At the r2SCAN meta-GGA level, Ca2Rh4PdSb3 (P-4m2) shows a DOS(EF) of 0.67 per eV per atom.
According to r2SCAN meta-GGA, YNi2GaSi (P4/nmm) has a DOS(EF) of 0.60 per eV per atom.